DFT results

[vdW-DF2] HfZr2Ni4Ge4 (Immm), +1% axial strain along [100] at fixed cross-section: computed band gap E_g = 0.00 eV
[optB86b-vdW] W2TiSiC4 (P3m1): density of states within about 0.2 eV of the Fermi energy = 0.481 states/eV per atom